{"formula": "AgGaSeS", "sg": "Cc", "xc": "r²SCAN+rVV10", "shear elastic modulus [GPa]": 17, "elastic modulus [GPa]": 46}
{"formula": "LaPd2Ge", "sg": "Pnma", "case": "(201) surface", "xc": "r2SCAN meta-GGA", "work function φ [eV]": 3.65}
{"formula": "Mg(IO3)2", "sg": "P21", "case": "(100) surface", "xc": "r2SCAN meta-GGA", "surface formation energy [J/m²]": 0.53}
{"formula": "half-Heusler ScPtSb(110) surface", "xc": "r²SCAN+rVV10", "depth of the conduction band minimum below the vacuum level in semilocal DFT [eV]": 3.38, "semilocal IP [eV]": 4.13}